Task: estimate the r²SCAN+rVV10 with HSE06 band edges result for a Bi(0001) contact to monolayer MoSi₂N₄ (remark: this method failed a lab check: a barrier's change between two contacts, against spectra).
Answer: electron barrier 0.203 eV and hole barrier 2.174 eV